CuAg2TeS3I (Cm) / PBE / calculated band gap: 0.7 eV
SbNbCl4I4 (Cmmm) / PBE+D3(BJ) / density: 4.553 g/cm³ / mean distance to the nearest neighbour: 2.572 Å
indium aluminum phosphide InAlP2 (P3m1, No. 156) / PET-OMAD-S (machine-learned potential) / formation energy: -0.4 eV/atom
hafnium platinum cobalt silicide HfPt2CoSi4 (Pm, No. 6), fixed TiPt2CoSi4 cell / PBE / mean distance to the nearest neighbour: 2.411 Å / mean distance from the Hf site to its 10 nearest neighbours: 2.701 Å
InAl2P3 (Pmm2), -3.6% biaxial strain in the (010) plane / HSE06@PBE / calculated band gap: 1.7 eV
cadmium zinc telluride CdZn3Te4 (P-43m, No. 215) / LDA / shear modulus (Hill average): 20.51 GPa / Young's modulus (Hill average): 54.91 GPa / elastic constant C11: 74.35 GPa / elastic constant C12: 47.68 GPa / elastic constant C44: 27.38 GPa
Mo3C2Si (P6_3/mmc, No. 194) / r2SCAN / density of states within about 0.4 eV of the Fermi level: 0.645 states/eV per atom
bismuth ferrite (BiFeO3) (P4mm, No. 99) / mBJ / largest spin moment on one atom: 3.985 μB [experiment: BiFeO3 (perovskite, R3c): ordered moment = 3.7 μB (for Fe, neutron diffraction)]
K3BrI2 (P4/mmm, No. 123) / PBEsol / density: 3.519 g/cm³ / mean distance to the nearest neighbour: 3.566 Å / lattice constant a: 4.140 Å / lattice constant c: 12.41 Å / mean distance from the K site to its first shell of neighbours: 3.763 Å
gold aluminum selenide AuAlSe2 (Pmn2_1, No. 31), -1.2% strain applied along the [100] axis / PBE+D3(BJ) / energy relative to the unstrained cell: 0.776 meV/atom / uniaxial stress, positive in tension: -0.891 GPa
chromium iron chloride CrFeCl4 (Cm, No. 8) / rev-vdW-DF2 / volume: 21 Å³/atom
YCd4SbO4 (P4/mmm, No. 123), at 7.5 gigapascals / PBEsol / volume: 16 Å³/atom
TiTaNb5Ru7 intermetallic (Amm2, No. 38), -1% strain applied along the [100] axis / PET-MAD-S 1.6 (machine-learned potential) / volume: 16 Å³/atom
In2Ga2SeTe3 (Fmm2, No. 42), biaxially strained by -2.25% in the (001) plane / LDA / longest distance from Ga to its first shell of neighbours: 2.635 Å / strain normal to the (001) plane: 1.717 %
calcium bismuth tantalum oxide Ca2BiTaO6 (P2_1/c, No. 14) / vdW-DF-C09 / volume: 14 Å³/atom
Sb2SiO5 (Cmc2_1, No. 36) / LDA / electron effective mass: 0.45 m_e